Calculated properties

Q: What does r2SCAN+rVV10 give for a surface Si atom (bonded to 4 Co and 2 Si, and to P of the adsorbate; 1.5 Å below the adsorbate-free surface's top heavy atom) beside reacted PCl3 (split into P (on Co and Si), 2 × Cl (on Si) and Cl (on Co and Si)) on adsorbate-free CoSi2(111) cut to expose an intact Si-Co-Si sandwich layer (surface concentration Γ = 0.91 nm⁻²) (remark: other products may be lower)?
A: The shortest Si–Co bond is 2.18 Å, the largest bonded Si–Co distance is 2.32 Å, the Si-Si bond distance is 2.51 Å and the Si–P(ads) bond length is 2.49 Å.